DFT results

[r2SCAN+SOC] SrYAgS3 (strontium yttrium silver sulfide) (C2/m, No. 12), valence-band holes: thermopower S with 1e+18 carriers/cm³ at 600 K = 580 μV/K, thermopower S with 1e+19 carriers/cm³ at 600 K = 382 μV/K, thermopower S with 1e+20 carriers/cm³ at 600 K = 186 μV/K, thermopower S with 1e+21 carriers/cm³ at 600 K = 24 μV/K
[r2SCAN+SOC] Mg4P6N12Te (I-43m, No. 217), valence-band holes: thermopower S with 1e+18 carriers/cm³ at 600 K = 746 μV/K, thermopower S with 1e+19 carriers/cm³ at 600 K = 548 μV/K, thermopower S with 1e+20 carriers/cm³ at 600 K = 351 μV/K, thermopower S with 1e+21 carriers/cm³ at 600 K = 160 μV/K